According to HSE12, Zn2La2CuAgP4 in Cm (remark: doubtful) has a mean electron mass of 0.33 electron masses.
At the PBEsol+D3(BJ) level, Li2SrPbSb2 in P-3m1 shows a mean electron mass of 0.14 electron masses.
At the r²SCAN level, Cd2SnSe2S2 in Fmm2 shows a mean electron mass of 0.21 electron masses.
At the GGA-PBEsol level, Au3AlRh2S6 in C2/m shows a mean electron mass of 0.52 electron masses.
At the MS0 level, BaHfAs2O8 in P-3 shows a mean electron mass of 0.50 electron masses.
According to r2SCAN+D3(BJ)-ATM, LuHfTaO6 in P42nm has a mean electron mass of 1.68 electron masses.
According to HISS, CdZnGe2Sb4 in I-4 has a mean electron mass of 0.04 electron masses.
At the SOGGA level, ScBi3S6 in R-3 shows a mean electron mass of 0.41 electron masses.
According to DFT-LDA, ordered Cs0.5Rb0.5O in C222_1 has a mean electron mass of 1.01 electron masses.
At the GGA-PBEsol level, Cu2Au2SnPbO4 in C2 shows a mean electron mass of 0.44 electron masses.
According to DFT-LDA, scandium sesquiselenide (Sc2Se3) in P-3m1 has a mean electron mass of 0.57 electron masses.
At the TM level, MgYNO in P4/mmm shows a mean electron mass of 0.27 electron masses.
At the GGA-PBEsol level, Ba2SrZr3O9 in P6_3/mmc shows a mean electron mass of 0.57 electron masses.
According to mBJ, BeHgSi2P4 in I-4 has a mean electron mass of 0.43 electron masses.
At the WC level, SnSi5C6 in Pmm2 shows a mean electron mass of 0.29 electron masses.
According to r²SCAN, CdMnTe2 in Pmm2 (remark: not the ground state; doubtful) has a mean electron mass of 2.06 electron masses.